At the harmonic transition-state theory on RPBE//rev-vdW-DF2 level, the reaction Ti(N(CH3)2)2Cl2* + SiI3* → Ti(N(CH3)2)2Cl* + SiClI3* on Si/Ti-terminated C54-TiSi2(131) (axes a < b < c) (remark: close to its periodic image, so may depend on the cell's size; the barrier may be far too high, as the top wasn't joined to the reactant; no saddle, as the path falls straight to the products; a reactant or product has no intact minimum) shows a log10 of the forward rate constant in s⁻¹ at 200 °C, per site at unit coverages of -2.0, a log10 of the forward rate constant in s⁻¹ at 300 °C, per site at unit coverages of 0.7 and a log10 of the forward rate constant in s⁻¹ at 400 °C, per site at unit coverages of 2.6.
At the harmonic transition-state theory on r2SCAN+rVV10//rev-vdW-DF2 level, the reaction Rh(MeCp)(chd)* → Rh(cyclo[CH2CHCHCHCHCH])(MeCp)* + H* on Rh(211) precovered with 7.3 CO per nm² (1.78 nm² cell, chd: 1,3-cyclohexadiene) (remark: the same calculation in rev-vdW-DF2 missed its lab check on clean surfaces' barriers; the barrier may be too low, as DFT didn't follow the whole path; the slab's lower magnetic state isn't used; may be too fast, as any rise to the separated fragments isn't counted) shows a log10 of the rate constant of the forward reaction in s⁻¹ at 200 °C of 7.3, a log10 of the rate constant of the forward reaction in s⁻¹ at 300 °C of 8.5, a log10 of the rate constant of the forward reaction in s⁻¹ at 400 °C of 9.3 and a log10 of the reactive sticking probability at 300 °C, assuming no blocking by the layer of 0.0.
According to harmonic transition-state theory on optB88-vdW//rev-vdW-DF2, the reaction NiCpN* → NiN* + (Cp)* on Al-terminated Ni2Al3(10-11) (remark: the same calculation in rev-vdW-DF2 missed its lab check on barriers; the surface itself rearranges; only an estimate, as no saddle converged; further bonds break past the saddle) has a log10 of the rate constant of the forward reaction in s⁻¹ at 200 °C of 3.1, a log10 of the rate constant of the forward reaction in s⁻¹ at 300 °C of 4.9, a log10 of the rate constant of the forward reaction in s⁻¹ at 400 °C of 6.1 and a log₁₀(k_−1/s⁻¹), reverse step, per site with θ = 1 for each reacting adsorbate, T = 300 °C of 10.5.
According to harmonic transition-state theory on optB88-vdW//rev-vdW-DF2, the reaction Al(N(CH3)2)3* → Al(N(CH3)2)2* + N(CH3)2* on Al-terminated RuAl(100) precovered with 1.9 acac per nm² (1.61 nm² cell, acac: acetylacetonate) (remark: the same calculation in rev-vdW-DF2 missed its lab check on clean surfaces' barriers; the barrier may be far too high, as the path may not begin at the reactant's lowest pose; the layer rearranges into a higher form than its reference, and a lower one may exist; may be too fast, as any rise to the separated fragments isn't counted) has a log10 of the rate constant of the forward reaction in s⁻¹ at 200 °C of 3.2, a log10 of the rate constant of the forward reaction in s⁻¹ at 300 °C of 5.1, a log10 of the rate constant of the forward reaction in s⁻¹ at 400 °C of 6.4 and a log10 of the reactive sticking probability at 300 °C, assuming no blocking by the layer of 0.0.
At the harmonic transition-state theory on rev-vdW-DF2 level, the reaction Si₃H₈* → SiH₃SiH₂SiH₂* + H* on Si-terminated PtSi(011) (axes b < a < c) precovered with 6.3 Cl per nm² (surface cell area 1.58 nm²) (remark: this method missed its lab check on clean surfaces' barriers; the surface itself rearranges) shows a log10 of the rate constant of the forward reaction in s⁻¹ at 200 °C of 2.1, a log10 of the rate constant of the forward reaction in s⁻¹ at 300 °C of 3.6, a log10 of the rate constant of the forward reaction in s⁻¹ at 400 °C of 4.6, a log₁₀(k_−1/s⁻¹), reverse step, per site with θ = 1 for each reacting adsorbate, T = 300 °C of 6.7 and a log10 of the reactive sticking probability at 300 °C, assuming no blocking by the layer of -10.1.
According to harmonic transition-state theory on rev-vdW-DF2, the reaction Pt(CH3)2(CO)2* → Pt(CH3)(CO)2* + CH3* on Pt(111) (remark: this method missed its lab check on barriers) has a log10 of the rate constant of the forward reaction in s⁻¹ at 200 °C of 5.4, a log10 of the rate constant of the forward reaction in s⁻¹ at 300 °C of 6.6, a log10 of the rate constant of the forward reaction in s⁻¹ at 400 °C of 7.5 and a log10 γ at 300 °C, γ = reaction probability per gas-surface collision of 0.0.
At the harmonic transition-state theory on rev-vdW-DF2 level, CHCOH(ads) → CCOH(ads) + H(ads) on the Ir(100) surface (remark: this method missed its lab check on barriers) shows a log10 of the rate constant of the forward reaction in s⁻¹ at 200 °C of 2.8, a log10 of the rate constant of the forward reaction in s⁻¹ at 300 °C of 4.7, a log10 of the rate constant of the forward reaction in s⁻¹ at 400 °C of 6.0, a log₁₀(k_−1/s⁻¹), reverse step, per site with θ = 1 for each reacting adsorbate, T = 300 °C of 6.6 and a log10 γ at 300 °C, γ = reaction probability per gas-surface collision of 0.0.
According to harmonic transition-state theory on rev-vdW-DF2, the reaction Cu(acac)2* → Cu(CH3C(O)CHC(CH2)O)(acac)* + H* on Al/Cu-terminated θ-CuAl2(101) (acac: acetylacetonate) (remark: this method missed its lab check on barriers; it probably has a faster way to split) has a log10 of the rate constant of the forward reaction in s⁻¹ at 200 °C of 5.1, a log10 of the rate constant of the forward reaction in s⁻¹ at 300 °C of 6.2, a log10 of the rate constant of the forward reaction in s⁻¹ at 400 °C of 7.0, a log₁₀(k_−1/s⁻¹), reverse step, per site with θ = 1 for each reacting adsorbate, T = 300 °C of 8.6 and a log10 γ at 300 °C, γ = reaction probability per gas-surface collision of 0.0.
According to harmonic transition-state theory on rev-vdW-DF2, the reaction iPr-amd* → CH3CH(CH3)NCCH3* + CH3CH(CH3)N* on Ni/Si-terminated NiSi(010) (axes b < a < c) (iPr-amd: N,N'-diisopropylacetamidinate) (remark: this method missed its lab check on barriers) has a log10 of the rate constant of the forward reaction in s⁻¹ at 200 °C of 4.7, a log10 of the rate constant of the forward reaction in s⁻¹ at 300 °C of 6.1, a log10 of the rate constant of the forward reaction in s⁻¹ at 400 °C of 7.1 and a log₁₀(k_−1/s⁻¹), reverse step, per site with θ = 1 for each reacting adsorbate, T = 300 °C of -2.0.
According to harmonic transition-state theory on optB88-vdW//rev-vdW-DF2, the elementary step Mo(C₆H₆)(CO)₃* → Mo(CO)₃* + C₆H₆* over Mo(110) in the presence of 9.1 preadsorbed CO species per nm² (surface cell area 1.75 nm²) (remark: the same calculation in rev-vdW-DF2 missed its lab check on clean surfaces' barriers; only an estimate, as no saddle converged; may be too fast, as any rise to the separated fragments isn't counted) has a log10 of the rate constant of the forward reaction in s⁻¹ at 200 °C of -46.5, a log10 of the rate constant of the forward reaction in s⁻¹ at 300 °C of -36.1, a log10 of the rate constant of the forward reaction in s⁻¹ at 400 °C of -28.8 and a log10 of the reactive sticking probability at 300 °C, assuming no blocking by the layer of -16.7.
According to harmonic transition-state theory on r2SCAN+rVV10//rev-vdW-DF2, the reaction Hf(NH)Br4* + H* → Hf(NH)Br3* + HBr* on Hf/N-terminated HfN(100) (remark: the same calculation in rev-vdW-DF2 missed its lab check on barriers; a much lower path may exist; the path's real top is probably higher; only an estimate, as no saddle converged; a reactant or product has no intact minimum) has a log10 of the forward rate constant in s⁻¹ at 200 °C, per site at unit coverages of -15.2, a log10 of the forward rate constant in s⁻¹ at 300 °C, per site at unit coverages of -10.2 and a log10 of the forward rate constant in s⁻¹ at 400 °C, per site at unit coverages of -6.7.
According to harmonic transition-state theory on rev-vdW-DF2, the reaction Co(iPr-amd)2* → Co(CH3CH(CH3)NC(CH2)NCH(CH3)CH3)(iPr-amd)* + H* on Si-terminated CoSi2(111) precovered with 4.0 CH3 per nm² (1.49 nm² cell, iPr-amd: N,N'-diisopropylacetamidinate) (remark: this method missed its lab check on clean surfaces' barriers; may be too fast, as any rise to the separated fragments isn't counted) has a log10 of the rate constant of the forward reaction in s⁻¹ at 200 °C of -0.5, a log10 of the rate constant of the forward reaction in s⁻¹ at 300 °C of 1.7, a log10 of the rate constant of the forward reaction in s⁻¹ at 400 °C of 3.3 and a log10 of the reactive sticking probability at 300 °C, assuming no blocking by the layer of -6.6.